When Rb<sub>3</sub>LaAc<sub>2</sub>Te<sub>6</sub> (No. 12) is calculated with r²SCAN+rVV10, the volume is 42.1 Å³/atom. When Cr<sub>2</sub>Pu<sub>3</sub>N<sub>6</sub> (No. 139) is calculated with r2SCAN meta-GGA, the volume is 12.2 Å³/atom. We ran r²SCAN+U+rVV10 on V3OF11 (P21) and found that its volume is 12.2 Å³/atom. When Al<sub>2</sub>(Se<sub>2</sub>O<sub>5</sub>)(SeO<sub>3</sub>)<sub>2</sub> (No. 7) is calculated with r2SCAN meta-GGA, the volume is 13.3 Å³/atom. When Co<sub>3</sub>Ga<sub>2</sub>Ge (No. 65) is calculated with r2SCAN meta-GGA, the volume is 11.7 Å³/atom. We ran r2SCAN meta-GGA on Fr<sub>3</sub>La(PO<sub>4</sub>)<sub>2</sub> (No. 164) and found that its volume is 19.6 Å³/atom. We ran r²SCAN+rVV10 on Y6Bi5Te (C2/m) and found that its volume is 30.8 Å³/atom. We ran r2SCAN meta-GGA on RhIrZnIn (F-43m) and found that its volume is 15.1 Å³/atom. We ran r2SCAN meta-GGA on Mg<sub>3</sub>Ag<sub>2</sub>Ga (No. 123) and found that its volume is 18.2 Å³/atom. When CsHgSiTe<sub>3</sub> (No. 12) is calculated with r²SCAN+rVV10, the volume is 37.0 Å³/atom. When MgCu6In (Amm2) is calculated with r2SCAN meta-GGA, the volume is 13.4 Å³/atom. We ran r2SCAN meta-GGA on Sr<sub>2</sub>AuIn (No. 11) and found that its volume is 33.0 Å³/atom.